{"compound": "Cd4SnS5", "space_group": "I4/mmm", "method": "r²SCAN+SOC", "average volume per atom [A^3/atom]": 21}
{"compound": "CaPbGa2O5", "space_group": "Cm", "method": "r²SCAN", "average volume per atom [A^3/atom]": 13}
{"compound": "LiK2AlCl6", "space_group": "Fm-3m", "method": "r²SCAN", "average volume per atom [A^3/atom]": 23}
{"compound": "MgLaNS", "space_group": "P4/mmm", "method": "GGA-PBEsol", "average volume per atom [A^3/atom]": 19}
{"compound": "TaWCN", "space_group": "Pm", "method": "GGA-PBEsol", "average volume per atom [A^3/atom]": 10}
{"compound": "ordered Mg0.5Cd0.5S", "space_group": "R3m", "system": "-1.5% biaxial strain in the (0001) plane", "method": "GGA-PBEsol", "average volume per atom [A^3/atom]": 23}
{"compound": "Mg3Zn4Se7", "space_group": "R3m", "method": "GGA-PBEsol", "average volume per atom [A^3/atom]": 24}
{"compound": "BaCd2AuZn", "space_group": "I4mm", "method": "PET-MAD-S 1.6 (machine-learned potential)", "average volume per atom [A^3/atom]": 25}
{"compound": "Ir2ZnAl", "space_group": "P4/mmm", "method": "HSE", "average volume per atom [A^3/atom]": 13}
{"compound": "NaCaLaBr6", "space_group": "P3", "method": "HISS", "average volume per atom [A^3/atom]": 28}
{"compound": "Lu3TeS2", "space_group": "P-3m1", "method": "r²SCAN", "average volume per atom [A^3/atom]": 22}
{"compound": "NbW3CN3", "space_group": "Pmm2", "method": "r²SCAN-L", "average volume per atom [A^3/atom]": 11}
{"compound": "RbMgN3O6", "space_group": "R3", "method": "GGA-PBEsol", "average volume per atom [A^3/atom]": 13}
{"compound": "Al4GeHfO10", "space_group": "Amm2", "method": "HSE", "average volume per atom [A^3/atom]": 10}
{"compound": "BaYF5", "space_group": "P4/mmm", "system": "-1.5% biaxial strain in the (001) plane", "method": "SevenNet-l3i5 (machine-learned potential)", "average volume per atom [A^3/atom]": 15}
{"compound": "Ta3C2", "space_group": "P4/mbm", "method": "r²SCAN+SOC", "average volume per atom [A^3/atom]": 12}